First-principles data

compound	system	functional	remark	harmonic vibrational frequency [1/cm]	harmonic wavenumber after deuteration (H → D) [1/cm]
α-quartz SiO2(0001) with 9.7 geminal SiOH/nm²	band of the Si-O stretch of OH bonded to Si (mixed with the motion of the slab's own bonds; the higher in wavenumber of 2 such; one mode per cell) at the reacting site after the step O-H* + SiMe3(NMe2) → O-SiMe3* + HNMe2, cell area 1.4 nm²	r2SCAN+rVV10	such values missed their lab check in r2SCAN+rVV10; the product may have lower forms	1012	980